First-principles data

Within optB88-vdW, the (10$\bar{1}$0) surface of Mg$_3$Pd$_2$Ag$_3$ [P$\bar{6}$2m] (18.8-Å-thick slab) (remark: doubtful: it includes the strain energy of another functional's geometry) is found to have a γ$_{surf}$ of 1.2 J/m2. The (10$\bar{1}$0) surface of Y$_2$RhGa$_3$ [P6$_3$/mmc] (4.7-Å-thick slab) was studied in vdW-DF2 (remark: doubtful: it includes the strain energy of another functional's geometry), where its γ$_{surf}$ equals 0.8 J/m2. Within r2SCAN+SOC, the (110) surface of Mg$_3$IrCu [Cmcm] (8.6-Å-thick slab) (remark: doubtful: it includes the strain energy of another functional's geometry) is found to have a γ$_{surf}$ of 1.2 J/m2. Within PET-OMAD-S (machine-learned potential), the (10-10) surface of Sr2Au3Al6 [P-62m] (20.6 Å film) is found to have a γ$_{surf}$ of 1.0 J/m2. Within DFT (PBEsol), the (001) surface of Ti$_2$VC$_2$ [C2/m] (22.1-Å-thick slab) is found to have a γ$_{surf}$ of 2.7 J/m2. The (001) surface of TiV$_3$ [Cmcm] (8.4-Å-thick slab) was studied in DFT (r2SCAN), where its γ$_{surf}$ equals 2.3 J/m2. A (001)-oriented surface of Br$_4$Cl$_2$IrK$_2$ [C2/m] (5.8 Å film) was studied in SevenNet-0 (machine-learned potential), where its γ$_{surf}$ equals 0.0 J/m2. The (0001) surface of CuZnAs [P$\bar{3}$m1] (14.4-Å-thick slab) was studied in DFT (r2SCAN), where its γ$_{surf}$ equals 0.5 J/m2. The (010) surface of RaS$_2$ [C2/c] (7.2-Å-thick slab) was studied in HSE12s (remark: doubtful: it includes the strain energy of another functional's geometry), where its γ$_{surf}$ equals 0.6 J/m2. Within PET-OMat-S (machine-learned potential), the (010) surface of Ag2AlTe3 [Cc] (13.3 Å film) is found to have a γ$_{surf}$ of 0.3 J/m2. The (100) surface of BaSr$_2$O$_3$ [Immm] (5.5-Å-thick slab) was studied in hybrid DFT (HSE06), where its γ$_{surf}$ equals 1.2 J/m2. The (001) surface of V$_2$Ru$_2$Ga [Cmcm] (8.3-Å-thick slab) was studied in r2SCAN+SOC, where its γ$_{surf}$ equals 2.5 J/m2. Within MACE-MPA-0 (machine-learned potential), the (010) surface of alpha-OsP4 [P21/c] (4.7 Å film) is found to have a γ$_{surf}$ of 1.3 J/m2. Within hybrid DFT (HSE06), the (001) surface of Zr$_8$CN$_2$ [C2/m] (4.9-Å-thick slab) (remark: doubtful: it includes the strain energy of another functional's geometry) is found to have a γ$_{surf}$ of 1.6 J/m2. Within HISS, the (110) surface of Hf$_3$RuPd$_2$ [P4/mmm] (9.0-Å-thick slab) (remark: doubtful: it includes the strain energy of another functional's geometry) is found to have a γ$_{surf}$ of 1.8 J/m2. The (110) surface of Mg$_4$Au$_3$Ga [P4/mmm] (4.6-Å-thick slab) was studied in hybrid DFT (HSE06) (remark: doubtful: it includes the strain energy of another functional's geometry), where its γ$_{surf}$ equals 0.8 J/m2. Within BEEF-vdW, the (101) surface of Ba3Ni2O6 [I4/mmm] (7.6 Å film) (remark: doubtful: it includes the strain energy of another functional's geometry) is found to have a γ$_{surf}$ of 0.6 J/m2. The (001) surface of MgTl$_2$Cl$_4$ [C2/m] (15.1-Å-thick slab) was studied in DFT (r2SCAN), where its γ$_{surf}$ equals 0.1 J/m2. The (11$\bar{2}$0) surface of ScAuIn [P$\bar{6}$m2] (9.3-Å-thick slab) was studied in HISS (remark: doubtful: it includes the strain energy of another functional's geometry), where its γ$_{surf}$ equals 1.3 J/m2. Within HSE12s, the (010) surface of ScHf$_5$C$_6$ [C2/m] (14.7-Å-thick slab) (remark: doubtful: it includes the strain energy of another functional's geometry) is found to have a γ$_{surf}$ of 3.7 J/m2. The (010) surface of La$_2$Mn$_2$CGe$_2$ [C2/m] (10.2-Å-thick slab) was studied in SOGGA (remark: doubtful: it includes the strain energy of another functional's geometry), where its γ$_{surf}$ equals 1.8 J/m2. The (100) surface of Cs2TcBr4I2 [I4/mmm] (11.7 Å film) was studied in DFT (r2SCAN), where its γ$_{surf}$ equals 0.1 J/m2. Within PET-OMat-S (machine-learned potential), the (11$\bar{2}$0) surface of Rb$_2$YScS$_4$ [P$\bar{3}$m1] (5.9-Å-thick slab) is found to have a γ$_{surf}$ of 0.5 J/m2. Within hybrid DFT (HSE06), the (11$\bar{2}$0) surface of YAuSi [P6$_3$mc] (10.6-Å-thick slab) (remark: doubtful: it includes the strain energy of another functional's geometry) is found to have a γ$_{surf}$ of 1.5 J/m2.